Calculated properties

ordered Mg0.75Zn0.25F2 (Pmmm), Al on the Mg site (Al_Mg) (site 3 of 3), 1-in-9 replacement by HSE06 (remark: doubtful) => net spin moment of the cell 0.000 μB, largest spin moment on one atom 0.000 μB
Ta3B4 (Immm) by PBEsol => formation energy -0.83 eV/atom
AlB2N3 (P3m1) by HSEsol => computed band gap 4.18 eV
W2SSe3 (C2/m) by r²SCAN+D3(BJ) => volume 19.9 Å³/atom
Al2In4As5Sb (P1) by rSCAN => computed gap between filled and empty levels 0.124 eV
Zn17LuY (R3m) by LAK (remark: doubtful: it includes the strain energy of another functional's geometry) => formation energy -0.22 eV/atom
(11-20) CsSbF6 surface (R-3), slab thickness = 12.2 Å by PBE => surface energy 0.07 J/m2
AlBP2 (Cm), (010) surface, 6.6 Å film by PBEsol => mean distance to the nearest neighbour 2.002 Å, distance between the film's outermost nuclei 6.984 Å, shortest distance between two atoms 1.796 Å
Sc5Si3 (P63/mcm), neutral Sc vacancy (V_Sc) (8-fold site), 32 atoms/cell by TPSS => density of states within about 0.4 eV of the Fermi level 0.627 states/eV per atom
NiSBr (Pmmn) by rev-vdW-DF2 => volume 19.9 Å³/atom
tetragonal WSi2 (I4/mmm), Mo substituting for W, 1 in 9 by PBE => lattice constant a 3.229 Å, lattice constant c 7.867 Å, mean distance from the doped site to its 10 nearest neighbours 2.627 Å, change in volume per atom -0.068 %
GaInZnTe4 (I-4) by LDA => hole mass (harmonic mean over directions) 0.169 m_e
SnHfSe4 (P2/m) by MACE-MPA-0 (machine-learned potential) (remark: doubtful: it includes the strain energy of another functional's geometry) => formation energy -0.80 eV/atom
ordered Ga0.5Al0.5N (P3m1), Ge on the Al site (Ge_Al) (site 2 of 2), 1-in-8 replacement by r2SCAN => lattice constant a 3.160 Å, lattice constant c 10.24 Å, mean distance from the doped site to its 4 nearest neighbours 1.962 Å, change in volume per atom 1.662 %
Lu2AlGaB8 (Amm2) by PBEsol => formation energy -0.42 eV/atom
Ba2PbTi3O9 (P3m1) by PBE (remark: doubtful: the cell and its end members may not have kept one structure) => energy of mixing from BaTiO3 and PbTiO3 in the R3m structure 2.053 meV/atom